Computed values

We ran DFT (PBE) on ordered Al₀.₄Ga₀.₆As [Cm] and found that its a-axis length is 7.048 Å, its b is 4.071 Å and its unit-cell parameter c is 16.76 Å.